Calculated properties

With GGA-PBEsol, we obtain for the band of the antisymmetric deformation of CH3 bonded to Mo (2 modes per cell) at the reacting site after the step O-MoCl4* + AlMe3 → O-MoMeCl3* + AlMe2Cl (earlier: MoCl5 binds at O-H and loses Cl as HCl) on α-cristobalite SiO2(101) with 4.9 single silanols per nm² (1.6 nm² cell) (remark: not checked against measurements; the product may have lower forms) an out-of-plane IR intensity per cell of 3.6 km/mol.